{"compound": "Ca2NbPt3Ge4", "space_group": "P-4m2", "method": "r2SCAN meta-GGA", "average partial charge on calcium by Bader partitioning [e]": 1.45, "average partial charge on niobium by Bader partitioning [e]": 1.10, "average partial charge on platinum by Bader partitioning [e]": -1.29, "average partial charge on germanium by Bader partitioning [e]": -0.03}